1. Cs3Tm(PO4)2 in P-3m1: HSE (remark: 4f levels left out) calculated band gap 6.69 eV
2. monoclinic C₁₀H₁₈O₂ in P2₁: r2SCAN+rVV10 shifted to the HSE06 gap onset of direct absorption at 1 per μm 5.52 eV, calculated onset above band gap 0.09 eV, onset of direct absorption at 10 per μm 6.91 eV, direct absorption at 589 nm 0.00 per μm, efficiency of an ideal solar cell 0.5 μm thick by direct absorption 0.0 %